Simulation summary

Q: What does r2SCAN give for the complex formed by the Li interstitial and N incorporated on the O sublattice in monoclinic gallium sesquioxide (lowest-energy configuration for each charge state) (remark: not checked against measurements)?
A: The algebraically smallest eigenvalue of Pij, the elastic dipole tensor, in the 0 charge state (positive if the crystal expands) is 3.9 eV, the median of the three elastic dipole tensor eigenvalues for the defect with charge 0 (positive when the crystal tends to expand) is 8.0 eV and the largest eigenvalue of the defect force-dipole tensor at charge 0 (positive when the defect expands the lattice) is 16.0 eV.

Task: estimate the LAK ΔSCF on r2SCAN geometries result for a Zn atom (with a share of the trapped electrons; neighbours O at 1.96, 2.03 and 2.05 Å; nearest metal In at 2.67 Å; 1.94 Å from the defect) at an O vacancy holding one H (charge -1; as H on metal; the missing O was bonded to 1 In, 1 Ga and 1 Zn; nearest metals In at 1.8 Å, Zn at 1.9 Å, Ga at 2.1 Å, In at 2.7 Å and In at 3.5 Å) in amorphous InGaZnO4 (remark: not checked against measurements; a learned potential made the glass; it may ionize in a larger cell; metals trap two of the electrons, and in HSE06 such forms are almost never as stable as charge +1; without the cell's charged background, about 0.2 eV higher per unit of positive charge).
Answer: zinc 2p core-level binding energy minus its mean value in the film without defects -0.34 eV

Q: What does optB88-vdW//rev-vdW-DF2 give for N2H4 adsorbed on Mo(110) precovered with 8.0 O per nm² (1.12 nm² cell) (remark: the same calculation in rev-vdW-DF2 missed its lab check on clean surfaces)?
A: The binding energy to the surface (negative if bound) is -1.78 eV and the change in adsorbate binding energy from the clean surface (positive = weakened, negative = strengthened) is -0.06 eV.

Q: What does r2SCAN+rVV10 give for the etch step Cl2(g) → Cl (on a further Si) + Cl (on a further Si), with the surface's Si-Si and Si-Si and Si-H parted (the first reaction of Cl2 near the Si-Si back bond of (*Si)2SiCl2; once the site has reacted with 1 HCl) on Si(111), with one H on each top Si atom (1.15 nm² cell)?
A: The zero-point energy correction to the activation barrier, relative to the adsorbed state is -0.04 eV, the ZPE(TS) − ZPE(separated reactants) is -0.03 eV, the change in zero-point energy on adsorption, before reaction is 0.01 eV and the zero-point energy correction to the reaction energy, from separated reactants to product is 0.01 eV.